DFT results

AuCu$_{2}$AsSe$_{3}$S in Cm, no. 8, -1.5% [001] uniaxial strain by PET-OMAD-S (machine-learned potential) → strain energy E$_{s}$ 0.395 meV/atom, uniaxial stress σ (positive in tension) -0.405 GPa
antiperovskite Co3SnC in Pm-3m, -2.4% biaxial strain in the (001) plane by WC → volume 10.8 Å3/atom
Ag$_{2}$SeP in R$\bar{3}$m, no. 166 by PET-OMat-S (machine-learned potential) → elastic modulus C$_{44}$ 33.09 GPa, polycrystalline Poisson's ratio ν (Hill average) 0.409, aggregate compressional wave velocity V$_{P}$ 4.022 km/s, polycrystalline shear wave velocity 1.580 km/s, Debye temperature Θ$_{D}$ from the average sound velocity 198.7 K
SnGeSi$_{2}$O$_{8}$ in Pmmm, no. 47 by revPBE+D3(BJ) → volume 9.4 Å3/atom
Pb$_{2}$STe in R$\bar{3}$m, no. 166 by GGA-PBEsol → unit-cell edge length a 4.362 Å, unit-cell parameter c 21.34 Å, crystal density 8.133 g/cm³, average nearest-neighbor distance 3.033 Å
GaAlNP in Pmc2$_{1}$, no. 26 by revPBE+D3 (remark: doubtful: the gap is so narrow that the bands may be inverted) → average electron effective mass 0.26 m_e
dinickel germanide (Ni$_{2}$Ge) in P6$_{3}$/mmc, no. 194, 10 GPa by r²SCAN → unit-cell edge length a 3.928 Å, unit-cell parameter c 4.940 Å, crystal density 9.562 g/cm³, average nearest-neighbor distance 2.335 Å, minimum first-shell coordination distance d$_{min}$ of Ni 2.268 Å, first-shell Ni bond distance (max.) 2.582 Å [observed: Ni2Ge (NiAs type, P63/mmc) at ambient pressure: a = 3.95, c = 5.04 Å (composition may deviate from nominal)]
ScNbO4 in P21 by SevenNet-l3i5 (machine-learned potential) → VRH shear modulus G 83.86 GPa, Hill-averaged Young's modulus 218.7 GPa, polycrystalline Poisson's ratio ν (Hill average) 0.304, aggregate compressional wave velocity V$_{P}$ 7.760 km/s, polycrystalline shear wave velocity 4.120 km/s, Debye temperature Θ$_{D}$ from the average sound velocity 610.7 K